Crystal & Space group & Case & Method & Remark & Result \\
\hline
Ag2HgGeSOTe2 & P1 & - & PBEsol & - & a-axis length 5.189 angstrom; unit cell dimension b 5.952 angstrom; unit-cell parameter c 6.898 angstrom; density 7.119 g/cm^3; ⟨d$_{NN}$⟩ 2.292 angstrom; minimum distance from Ag to its nearest neighbors 2.434 angstrom \\
CrTi$_{2}$NbN$_{4}$ & Cm & moments aligned in the same direction & BLYP & - & net magnetic moment μ 0.23 μ_B/atom \\
TiSnO$_{4}$ & I$\bar{4}$m2 & - & r2SCAN & - & mean atomic volume 12.7 Å³/atom \\
Nb$_{2}$WCo$_{5}$Ni$_{4}$ & Pmm2 & - & vdW-DF-C09 & - & net magnetic moment μ 0.00 μ_B/atom \\
AuAsO$_{4}$ & C2/c & - & HSE06 & - & theoretical energy band gap 3.72 eV \\
Cu$_{7}$Sn$_{3}$ & C2/m & +3% [001] uniaxial strain & r2SCAN & - & density of states within about 0.2 eV of the Fermi energy 0.292 states/eV per atom \\
CoNi$_{2}$Al$_{3}$ & P4/mmm & - & PBEsol & - & mean atomic volume 11.6 Å³/atom \\
AgZnTe$_{2}$ & Amm2 & - & PBEsol & - & mean atomic volume 28.8 Å³/atom \\
K3NbO2SeS & Cm & - & PBEsol & - & mean atomic volume 27.8 Å³/atom \\
C3H5N9 & P-1 & +1% biaxial strain in the (001) plane & PET-OMat-S+D3(BJ) (machine-learned potential) & - & strain energy E$_{s}$ 0.367 meV atom⁻¹; half-trace of the in-plane stress tensor (compression negative) 0.434 GPa \\
UNCl & P4/nmm & - & HISS & - & net magnetic moment μ 0.67 μ_B/atom \\
Pb$_{4}$ZnS$_{2}$Se$_{3}$ & R$\bar{3}$m & - & HSE06 & - & mean atomic volume 26.0 Å³/atom \\
La$_{2}$Ir$_{4}$GeSi$_{3}$ & P$\bar{4}$m2 & - & HSE06 & doubtful & density of states within about 0.2 eV of the Fermi energy 0.438 states/eV per atom \\
Zr$_{5}$Bi$_{4}$ & P6$_{3}$/mcm & - & PET-MAD-S 1.6 (machine-learned potential) & - & elastic tensor component C$_{44}$ 33.41 GPa; polycrystalline Poisson's ratio ν (Hill average) 0.314; longitudinal sound velocity v$_{l}$ (polycrystalline) 3.831 km/s; transverse sound velocity v$_{t}$ of the polycrystalline aggregate 1.993 km/s; θ$_{D}$ from the mean sound velocity 230.5 K \\
Cd$_{3}$Hg$_{5}$Se$_{4}$Te$_{4}$ & R3m & - & r2SCAN & - & density 6.943 g/cm^3; ⟨d$_{NN}$⟩ 2.723 angstrom; a-axis length 4.512 angstrom; unit-cell parameter c 88.19 angstrom; avg. NN distance at the Hg site (4 neighbors) 2.764 angstrom \\
Mn$_{4}$Ni$_{5}$ & I4/mmm & (001) biaxial strain, ε$_{∥}$ = +3%, ε$_{⊥}$ = 0 & PBEsol & not the ground state & density of states within about 0.2 eV of the Fermi energy 0.987 states/eV per atom; spin polarization around the Fermi energy 59.58 %; largest atomic spin magnetic moment 2.983 Bohr magnetons; strain energy E$_{s}$ 24.79 meV atom⁻¹; half-trace of the in-plane stress tensor (compression negative) 10.88 GPa \\